Calculated properties

amorphous-state AlOF, ligand transfer F* + Ga(CH3)3 → CH3* + GaF(CH3)2, which hands CH3 to a top Al atom (originally bonded to 4 F and 2 O), surface unit cell of 1.39 nm² by ωB97M-V//r²SCAN+rVV10 (remark: r2SCAN+rVV10 missed its lab check on barriers; a higher saddle may lie on the way; a lower path may exist; one site of one small amorphous model; the barrier may be largely the molecule's release from another site; the starting site has a lower form) => ΔE‡ relative to the adsorbed state 0.89 eV, relative energy of the transition state, with the separated reactants as zero -0.03 eV, E_TS − E_products(ads) 0.18 eV
polar orthorhombic Pca2₁ Hf0.5Zr0.5O2 with La on an Hf site paired with a vacant O site at the 180° domain wall on (110), tetragonal pattern switched across the wall, aligned polar layers, cations layer-ordered with planes alternating along c, charge state +1, defect positions (0, 0, 0) and (0.25, -0.25, -0.25) relative to the non-polar parent cell, O site of coordination 3, one defect per 74 Å² of wall, oxygen moving across the cation plane as the wall steps by r²SCAN+rVV10 (remark: not checked against measurements; depends on the cell's width) => energy barrier for moving the defect-free domain wall over the same wall area 0.245 eV
AlN, complex formed by a missing Al atom and an Y-for-Al substitution, defect charge -1, total spin 1, approximate point group Cs by DD-PBE0 on HSE06 geometries => total net spin on aluminum atoms 0.01 electrons, total net spin on nitrogen atoms 1.98 electrons, total net spin on yttrium atoms 0.01 electrons
near-interface Si dangling bond with three O back-bonds at SiO2/Si-strained Si0.5Ge0.5(001), 3.6 Å into the amorphous SiO2 from interface 2, total charge 0, reaction: Si-H + HCl → Si-Cl + H2 by HISS + transition-state theory with a kT/h prefactor (remark: one path at one site in one model; the products have a lower arrangement; not checked against measurements) => log10 of the ZPE-corrected reverse rate constant in s⁻¹ at 125 °C -15.2, log10 of the ZPE-corrected reverse rate constant in s⁻¹ at 400 °C -3.5
NH3* → NH2* + H* on Cp-precovered Mo(321) (2.4 Cp/nm²), 1.67 nm² surface supercell by RPBE//rev-vdW-DF2 (remark: the layer has a lower arrangement that the search missed; any barrier to entering the layer is left out) => transition-state energy relative to the gas-phase reactant 0.74 eV
otherwise H-covered Ge(110), reaction C2H4(g) → C2H4* (addition to dangling bonds; one C atom bonds to each site) at two top atoms that face each other across a trough (bare Ge and bare Ge), 1.36 nm² cell by r²SCAN+rVV10 (remark: not checked against measurements) => adsorption energy before reaction (negative if bound) -0.55 eV, overall reaction energy, from the separated reactants to the product -2.15 eV
Si–O scission in SiO2 by F⁻(aq) with NH4⁺(aq) (cluster model: Si(OSiH3)2(OH)-OH), 1 M pre-complexed etchant, +3 explicit H2O, associative route by PBE0-D3(BJ)/SMD//B3LYP-D4 (remark: this method missed its lab check) => maximum Gibbs energy rise from the reactants or any minimum to a later transition state at 25 °C 63.3 kJ mol⁻¹, log10 of the per-bond transition state theory rate in s⁻¹ at 25 °C with 1 M preformed etchant complex 1.7
GB diffusion of Al in the Σ5 (210)[001] symmetric tilt GB of fcc Ir by r²SCAN (remark: this method missed its lab check) => activation energy Q for diffusion parallel to [001], incl. any defect formation 2.57 eV, activation energy Q for diffusion parallel to [1-20], incl. any defect formation 3.22 eV, minimum activation energy over directions, referenced to bulk diffusion -1.53 eV, E_a,gb(min) − E_a,bulk + ΔE_seg -1.94 eV
the reaction AlI3* → AlI2* + I* on Al/Sc-terminated Al3Sc(111) precovered with 16.4 Al per nm², 1.16 nm² cell by harmonic transition-state theory on rev-vdW-DF2 (remark: this method missed its lab check on clean surfaces' barriers; the surface itself rearranges; the layer rearranges into a lower form than its reference; an adsorbed state may be short-lived; counts from the reactant's rearranged layer; may be too fast, as any rise to the separated fragments isn't counted) => log10 of the forward rate constant in s⁻¹ at 200 °C 12.0, log10 of the forward rate constant in s⁻¹ at 300 °C 12.0, log10 of the forward rate constant in s⁻¹ at 400 °C 12.1
luzonite Ga3AlAs4 in P-43m, Mg on Al's site, an ordered alloy, with the pure elements as reservoirs by rev-vdW-DF2 with HSE06 band edges (remark: not checked against measurements) => defect formation energy at mid-gap 0.36 eV, energetically most favorable charge state, Fermi level halfway between VBM and CBM -1 e
TiN(111) with a full layer of NH in place of the next N layer, band of the Mo-Cl stretch of Cl bonded to Mo (mixed with the antisymmetric Ti-N stretch of N bonded to Mo and three Ti; one mode per cell) at the reacting site after the step N-H* + MoO2Cl2 → N-MoO2Cl* + HCl, 0.9 nm² supercell by r²SCAN+rVV10 (remark: an idealized termination; the product may have lower forms) => d_avg of the bonds involved in the stretching mode 2.313 angstrom, bond-projected interatomic force constant in Cartesian coordinates 12.5 eV/Å², assigned motion's contribution to the vibrational band 56 %
amorphous In-Ga-Zn oxide (In:Ga:Zn = 3:1:2), O atom (bonded to 2 In and 2 Zn; 3.37 Å from the defect) at interstitial H (charge -1; as a hydroxyl; nearest metals In at 2.5 Å, In at 2.6 Å, Zn at 2.6 Å, Zn at 2.7 Å and Zn at 2.7 Å) by LAK on r²SCAN geometries (remark: such values missed their lab check; a learned potential made the glass; metals trap two of the electrons, and in HSE06 such forms are almost never as stable as charge +1; includes a lasting rearrangement of the glass) => ¹⁷O C_Q -2.03 MHz
a parallel bilayer of MoSi2N4 in AbBcBbA AbBcBbA stacking, under a vertical pressure of 8 GPa, sites lettered from the bottom, anions in capitals by rev-vdW-DF2 (remark: not checked against measurements) => energy (enthalpy) relative to AbBcBbA BcCaCcB stacking 211.77 meV per unit cell, interlayer distance between facing atomic planes 2.981 angstrom
hexagonal La2O3 in P-3m1, Si on La's site next to a vacancy of O, charge +1, on the O site with 4 La at 2.37 to 2.45 Å, atom: O with 1 Si at 1.74 Å and 3 La at 2.39 to 2.41 Å, 1.7 Å from the defect by r²SCAN => ground-state partial charge on oxygen from Bader analysis -1.53 e, change in O Bader charge relative to the perfect crystal -0.17 e
amorphous indium zinc oxide with an atomic In:Zn ratio of 2:1, In atom (bonded to 5 O; 3.17 Å from the defect) at interstitial H (charge -1; as a hydroxyl; nearest metals In at 2.6 Å, In at 2.8 Å, In at 2.8 Å, In at 2.8 Å and In at 3.2 Å) by r²SCAN (remark: not checked against measurements; a learned potential made the glass; it may ionize in a larger cell; metals trap two of the electrons, and in HSE06 such forms are almost never as stable as charge +1; includes a lasting rearrangement of the glass; without the cell's charged background, about 0.2 eV higher per unit of positive charge; with the core hole its sign may differ) => initial-state indium 1s core-electron binding energy minus its mean value in the film without defects -0.06 eV, initial-state ΔBE(In 1s) vs. the same atom without the defect -0.18 eV
Zn4SeS3 in P-43m, interstitial Cl, an ordered alloy by r²SCAN with HSE06 band edges (remark: a lower state may be missing; a further charge may be stable) => lowest stable charge state -1 e
short-circuited ZrN(111)/Zn0.67Mg0.33O(0001)/ZrN(111) capacitor with a wurtzite film and N-terminated electrodes, ferroelectric: 8 cation layers, single domain, ordering: zigzag minority-cation chains, electrodes: rock-salt ZrN strained to the ferroelectric, interfaces: abrupt by r²SCAN+rVV10 (remark: not checked against measurements; an electrode reconstructed; a band edge is near the Fermi level in r2SCAN+rVV10, so carriers may spill into the film) => out-of-plane electric field in the film (negative when opposite to the polarization) -3.5 MV/cm
gaseous Mo(PhEt)(CO), name: carbonyl(ethylbenzene)molybdenum by binary-encounter-Bethe (BEB) theory on Hartree-Fock orbitals with an ωB97M-V threshold (remark: not checked against measurements) => 8 eV total electron ionisation (EI) cross-section 0.986 Å², 10 eV total electron ionisation (EI) cross-section 2.58 Å²
rutile TiO2 with 1 Dy for Ti and 1 interstitial H in 16 formula units, lowest arrangement found, stress-free, space group P1, the ideal rutile cell's axes a ≤ b, single domain at 0 K and fixed strain by LDA (remark: the same calculation in r2SCAN+rVV10 missed its lab check; the rutile cell can't hold a distortion that may lower it; the cell is polar, so this may be a frozen ferroelectric's response; undoped rutile TiO2 comes out much too soft) => lowest principal value of the static dielectric constant κ 122, intermediate principal static dielectric constant 152, largest principal zero-frequency dielectric constant 238
individual bismuth atom adsorbed on Si(111) whose outermost atoms are each terminated by one chlorine atom by r²SCAN+rVV10 (remark: the adatom is metastable, as it's lower once it enters or rearranges the surface) => minimum adatom–Cl distance in the ground-state adsorption geometry 3.87 angstrom, adsorption height at the most stable site, measured from the clean surface's topmost atom 3.19 angstrom, Bader partial charge at the energetically preferred site 0.06 e, magnitude of the adatom's Hirshfeld magnetic moment (spin only) at the lowest-energy site 2.84 Bohr magnetons
alpha-Al2O3, complex formed by a missing O atom and an Y-for-Al substitution, N↑ − N↓ equivalent to 0 μB at q = +2 and 1 μB at q = +1, higher-lying local minimum at q = +2 by DD-r²SCAN (remark: such values missed their lab check) => energy released on relaxing charge state +2 from the equilibrium geometry of charge state +1 to its own 1.46 eV, Huang–Rhys factor in charge state +2, starting from the geometry of charge state +1 22, energy of the effective phonon mode at charge +2, 1D configuration coordinate for the +2/+1 transition 57 meV, energy released on relaxing charge state +1 from the equilibrium geometry of charge state +2 to its own 1.44 eV, Huang–Rhys factor in charge state +1, starting from the geometry of charge state +2 22, energy of the effective phonon mode at charge +1, 1D configuration coordinate for the +2/+1 transition 58 meV
amorphous indium gallium oxide with an atomic In:Ga ratio of 1:2, In atom (neighbours O at 2.04, 2.07, 2.14, 2.18 and 2.38 Å; nearest metal Ga at 2.91 Å; 3.25 Å from the defect) at an O vacancy (charge +2; the missing O was bonded to 1 In and 2 Ga; nearest metals Ga at 2.1 Å, Ga at 2.4 Å, Ga at 2.8 Å, In at 3.2 Å and Ga at 3.4 Å) by r²SCAN (remark: not checked against measurements; a learned potential made the glass; includes a lasting rearrangement of the glass; without the cell's charged background, about 0.2 eV higher per unit of positive charge; with the core hole its sign may differ) => initial-state indium 1s core-electron binding energy minus its mean value in the film without defects 0.41 eV, initial-state ΔBE(In 1s) vs. the same atom without the defect 0.32 eV
SiH3CH3 adsorbate on tetragonal MoSi2(112) (Si termination) precovered with C6H6 at 1.8 nm⁻², 1.65 nm² surface supercell by optB88-vdW//rev-vdW-DF2 (remark: the same calculation in rev-vdW-DF2 missed its lab check on clean surfaces; the clean surface's cell may differ in width) => change in adsorbate binding energy from the clean surface (positive = weakened, negative = strengthened) -0.15 eV
amorphous In-Ga oxide (In:Ga = 2:1), O atom (bonded to 4 In; 2.24 Å from the defect) at interstitial H (charge +1; as a hydroxyl; nearest metals In at 2.5 Å, In at 2.5 Å, In at 2.6 Å, In at 2.9 Å and Ga at 3.0 Å) by HSE06 on r²SCAN geometries (remark: such values missed their lab check; a learned potential made the glass) => ¹⁷O C_Q -2.76 MHz
Se-substitutional Ta in freestanding ML 2H-WSe2 by HSE06 (remark: not checked against measurements) => E_form (neutral) w.r.t. bcc Ta and solid Se 5.02 eV
ZrN in Fm-3m, in compression along [110], other stresses relaxed by r²SCAN (remark: past the first instability in r2SCAN) => interatomic distance of the most elongated Zr-N neighbor pair at 22% strain in compression 2.284 angstrom, interatomic distance of the most elongated Zr-N neighbor pair at 24% strain in compression 2.292 angstrom, interatomic distance of the most elongated Zr-N neighbor pair at 26% strain in compression 2.312 angstrom, interatomic distance of the most elongated Zr-N neighbor pair at 28% strain in compression 2.330 angstrom, interatomic distance of the most elongated Zr-N neighbor pair at 28.5% strain in compression 2.337 angstrom, interatomic distance of the most elongated Zr-N neighbor pair at 29% strain in compression 2.341 angstrom
gaseous La(OAc)3, name: tris(acetato)lanthanum by binary-encounter-Bethe (BEB) theory on G0W0 levels//ωB97X-D3(BJ) (remark: not checked against measurements) => 12 eV total electron ionisation (EI) cross-section 0.498 Å², 15 eV total electron ionisation (EI) cross-section 2.59 Å², 20 eV total electron ionisation (EI) cross-section 8.04 Å², 30 eV total electron ionisation (EI) cross-section 16.8 Å², 50 eV total electron ionisation (EI) cross-section 25.3 Å², 70 eV total electron ionisation (EI) cross-section 27.9 Å²
interstitial H near the interface of SiO2 on the polar faces of GaN, 1.6 Å into the amorphous SiO2 from interface 1, the Ga face, (0001), of GaN against SiO2, bonded to 1 O at charge +1, bonded to 1 Ga at charge -1 by r²SCAN (remark: one site in one model; a metastable level in HSE06; the H stays a proton, with its electrons on the stack's own atoms; the same calculation in HSE06 missed its lab check) => (+1/0) charge transition level above the VBM of GaN 2.34 eV, (0/-1) charge transition level above the VBM of GaN 1.28 eV
scission of SiH3CH3* into CH3* and SiH3* on Si-terminated TiSi2 (111) in the C54 structure, precovered with 8.8 Br atoms per nm², 1.36 nm² surface supercell by rev-vdW-DF2 (remark: this method missed its lab check on clean surfaces' barriers; the layer has a lower arrangement that the search missed; the surface itself rearranges; the search may have missed a lower arrangement of the layer; may include a further rebuilding of the surface; the layer is metastable; only an estimate, as no saddle converged) => transition-state energy relative to the gas-phase reactant 1.87 eV
interstitial N2 in a-InGaZnO with In:Ga:Zn = 3:1:1, average over sites adjacent to voids by HISS (remark: a learned potential made the glass; not checked against measurements; a lower hop is often missed; one hop doesn't show how mobile it is) => minimum activation energy for a single N2 diffusion jump in the 0 charge state 2.29 eV
HCOOH* dissociating to CHOH* + O* on Ru(0001) at 1.9 chd/nm², 1.59 nm² cell, chd: 1,3-cyclohexadiene by optB88-vdW//rev-vdW-DF2 (remark: the same calculation in rev-vdW-DF2 missed its lab check on clean surfaces' barriers; the clean surface's cell may differ in width) => E_TS(covered) − E_TS(clean), both relative to the gas phase 0.09 eV
reaction Ni(CH2CHCH2)(Cp)* → Ni(CH2CCH2)(Cp)* + H* on Ni-terminated δ-Ni2Si(100) (axes b < a < c) precovered with 4.8 I per nm², 1.05 nm² surface supercell by r²SCAN+rVV10//rev-vdW-DF2 (remark: the same calculation in rev-vdW-DF2 missed its lab check on clean surfaces' barriers; the barrier may be too high, as the path starts above the reactants' lowest state; the layer rearranges into a higher form than its reference, and a lower one may exist; a lower path may have been missed) => forward barrier E_a,fwd, referenced to the adsorbed reactant 1.17 eV